Calculated properties

We ran DFT-PBEsol on HfOTe in P3m1 and found that its volume is 19.4 Å³ per atom.
We ran rigid-ion Morse (force field) on the (0001) hexagonal Gd2O3 surface (film thickness 5.8 Å) and found that its surface energy is 0.55 J/m².
We ran DFT-PBEsol on the (001) surface of Ni3Sn4 in C2/m (15.0 Å film) and found that its mean distance to the nearest neighbour is 2.548 Å, its distance between the film's outermost nuclei is 13.12 Å and its shortest distance between two atoms is 2.461 Å.
When ScSbSeTe2 in R3m is calculated with PET-OMAD-S+D3(BJ) (machine-learned potential), the bulk modulus is 48 GPa.
When Ta3Hf4TiSi8 in Pmm2 is calculated with DFT-PBE, the density is 9.423 g/cm³, the mean distance to the nearest neighbour is 2.638 Å, the lattice constant a is 3.673 Å, the lattice constant b is 7.555 Å, the lattice constant c is 9.714 Å and the mean distance from Ti to its 12 nearest neighbours is 2.893 Å.
When ordered WS1.5Se0.5 in Cm is calculated with PBE+D3(BJ), the hole mass (harmonic mean over directions) is 0.670 m_e.
We ran DFT-PBEsol on InGaO3 in Cm and found that its lattice constant a is 12.52 Å, its lattice constant b is 3.230 Å and its lattice constant c is 6.025 Å.
We ran HSE03 on a sheet of rhombohedral graphite (C) in R-3m (4 layers) and found that its calculated band gap is 0.00 eV. As measured, C (graphene) has a band gap of 0.5 eV (monolayer, film, epitaxial layer periodically bonded to SiC substrate, grown at 1360 C; not free-standing graphene, angle-resolved photoemission).